First-principles data

Compound  Symmetry  Functional  Remark  Result
Ti(0001)/SrTe(100) stack  -  r2SCAN+rVV10  -  minimum interfacial distance 2.84 Å; potential step due to the interface dipole 1.98 eV
Pd₄Se(001)/SiC(110) [F4̄3m] stack  -  r2SCAN+rVV10  this method failed a lab check: work of separation  ideal work of separation (W_sep) 3.46 J m-2
BAs(100)/SiC₂N₄(100) stack, lattice match 2  -  r2SCAN+rVV10  -  minimum interfacial distance 1.41 Å; potential step due to the interface dipole -1.42 eV
vertical BiOCl/InSe heterostructure of monolayers  -  HSE06 with r2SCAN's spin-orbit shift  -  computed bandgap of InSe 2.39 eV; computed bandgap of BiOCl 3.51 eV
Mo₂GaC(0001)/Si₂N₂O(110) stack  -  r2SCAN+rVV10  -  minimum interfacial distance 2.10 Å; potential step due to the interface dipole -0.0700 eV
P63/mmc Hf2S(0001) on C2/c Ta2O5(111)  -  r2SCAN+rVV10  this method failed a lab check: work of separation  ideal work of separation (W_sep) 2.84 J m-2
Pt3In7  Im-3m  r²SCAN  -  r²SCAN work of adhesion Wad with MgO(001) 0.38 J m-2; r2SCAN ratio of work of adhesion on MgO(001) to work of cohesion 0.20
cubic ZnS(110)/GaSb(110) stack  -  r2SCAN+rVV10  -  ideal work of separation (W_sep) 0.363 J m-2; minimum interfacial distance 2.39 Å; potential step due to the interface dipole 0.364 eV
InₓGa₁₋ₓAs (x = 0.125)/In₀.₅₆₂₅Al₀.₂₅Ga₀.₁₈₇₅As₀.₈₁₂₅P₀.₁₈₇₅, coherently strained to (001)-oriented GaAs  -  HSE06 + SOC  -  conduction band discontinuity ΔEc (positive if higher in In₀.₅₆₂₅Al₀.₂₅Ga₀.₁₈₇₅As₀.₈₁₂₅P₀.₁₈₇₅) 0.0598 eV; valence band discontinuity ΔEv (positive if higher in In₀.₁₂₅Ga₀.₈₇₅As) 0.0901 eV; computed bandgap of In₀.₁₂₅Ga₀.₈₇₅As 1.09 eV; computed bandgap of In₀.₅₆₂₅Al₀.₂₅Ga₀.₁₈₇₅As₀.₈₁₂₅P₀.₁₈₇₅ 1.24 eV
Pt₂Si(100)/ZnSiN₂(100) stack  -  r2SCAN+rVV10 with HSE06 band edges  this method failed a lab check: a barrier's change between two metals on one substrate  electron injection barrier 2.71 eV; hole injection barrier 2.17 eV
FeAl₆(001)/trigonal GeO₂(101̄1) stack  -  r2SCAN+rVV10 with HSE06 band edges  this method failed a lab check: a barrier's change between two metals on one substrate  electron injection barrier 0.128 eV; hole injection barrier 5.30 eV
monolayer GeS on Cu(111)  -  r2SCAN+rVV10 with HSE06 band edges  this method failed a lab check: a barrier's change between two contacts, against spectra  electron injection barrier 0.980 eV; hole injection barrier 1.42 eV